L21 AlRu₂Nb, As-for-Al substitution (AsAl), 1/8 substitution
functional: TASK
density of states within about 0.4 eV of the Fermi energy: 0.531 states/eV per atom

NbZr₅HfN₇ (R3m), neutral Zr-site vacancy (VZr) (site 1 of 5), 42-atom simulation cell, with respect to the elemental phases
functional: r2SCAN+SOC
remark: doubtful: it includes the strain energy of another functional's geometry
defect formation enthalpy ΔHf: 2.03 eV

AuPdCa₂ (P4/mmm), Na-for-Ca substitution (NaCa), 1/16 substitution
functional: DFT-PBEsol
density of states within about 0.4 eV of the Fermi energy: 0.420 states/eV per atom

TlHF₂ (100) (I4/mcm), thickness t = 5.9 Å
functional: DFT-PBEsol
computed direct band gap: 3.681 eV

Ni₅Ge (100) (C2/m), thickness t = 14.7 Å
functional: r2SCAN+rVV10
remark: doubtful: it includes the strain energy of another functional's geometry
surface energy σ: 2.67 J/m^2

ordered Sr₀.₅Ca₀.₅O₂ (C2/m)
functional: DFT (LDA)
electron band mass: 0.70 m_e

ordered Cd₀.₆Hg₀.₄Te (Cm), S-for-Te substitution (STe) (next to 4 Cd), 1/15 substitution
functional: DFT-HSE06
computed max. energy gap near EF: 0.751 eV
computed HOMO-LUMO gap: 0.751 eV

CrScAs₂ (R3̄m)
functional: SevenNet-l3i5 (machine-learned potential)
volume per atom: 18.7 A^3/atom

Ni₄PtPdB₂ (Amm2)
functional: HSE12+SOC
remark: doubtful: it relaxed to a cell whose proportions differ from the given one's by over 8%
density of states within about 0.4 eV of the Fermi energy: 0.292 states/eV per atom
enthalpy of mixing ΔH_mix from the Cmcm end members PtNi₂B and PdNi₂B: -2.647 meV atom⁻¹

GaNi₂La₂ (100) (C2/c), thickness t = 13.6 Å
functional: DFT-HSE06
density of states within about 0.2 eV of the Fermi energy: 0.446 states/eV per atom

Ga₂Ta₄N (010) (Pbam), thickness t = 14.7 Å
functional: DFT-r2SCAN
density of states within about 0.2 eV of the Fermi energy: 0.469 states/eV per atom

Cu₅Sc (F4̄3m)
functional: OFR2
density of states within about 0.4 eV of the Fermi energy: 0.538 states/eV per atom

Ti4PtZn (P4/mmm), (101) surface, 8.9 Å film
functional: rMS-RPBEl
remark: doubtful: it includes the strain energy of another functional's geometry
surface energy σ: 2.11 J/m^2

ordered In₀.₂₅Al₀.₇₅N (P2₁)
functional: DFT-HSE06
lattice parameter a: 5.556 Å
unit-cell parameter b: 5.133 Å
lattice constant c: 6.431 Å

Li₃PSe₄ (I4̄2m)
functional: DFT-r2SCAN
volume per atom: 22.9 A^3/atom

BiCu₃Ba₂O₆ (P4/mmm), neutral Bi-site vacancy (VBi), 48-atom supercell
functional: r2SCAN+SOC
density of states within about 0.4 eV of the Fermi energy: 0.584 states/eV per atom